Calculated properties

Ba2Cu3O5 (barium copper oxide) (#12), zinc incorporated on the copper sublattice (ZnCu) (4-fold site), substituted fraction x = 1/15 / HSE06 / electronic DOS in a window of about ±0.4 eV centered on the Fermi energy: 0.162 states/eV per atom